{"formula": "La6In2Au10Ag3Ga9", "sg": "C2", "case": "middle pair", "xc": "HSE03", "density of states within about 0.4 eV of the Fermi energy [states/eV per atom]": 0.456}